When the reaction Al* + pyridine(g) → Al(py)* (py = pyridine) at a top Al atom (originally bonded to 5 F) on amorphous AlF3 (1.39 nm² cell) is calculated with HSE06-D3(BJ)//r²SCAN+rVV10 (remark: not checked against measurements; one site of one small amorphous model), the energy of reaction for ligand uptake is -1.24 eV. We ran RPBE//r²SCAN+rVV10 on the reaction Hf(acac)* + F* + Hacac(g) → Hf(acac)2* + HF(g) at a top Hf atom (originally bonded to 6 F; already out on the surface, 6.3 Å from its lattice site) on fluorinated m-HfO$_{2}$($\bar{1}$11) with 18.3 F/nm² (restructured surface, 1.31 nm² supercell) (remark: not checked against measurements; the surface has many rebuilt forms, and lower ones may exist; the surface is metastable, as it has a lower form) and found that its energy of reaction for ligand uptake is 0.27 eV. When the reaction Hf(NH2)3* + F* + NH3(g) → Hf(NH2)4* + HF(g) at a top Hf atom (originally bonded to 6 F) on HfF$_{4}$(100) facet (1.52 nm² slab cell) is calculated with HSE06-D3(BJ)//r²SCAN+rVV10 (remark: not checked against measurements), the energy of reaction for ligand uptake is 1.12 eV.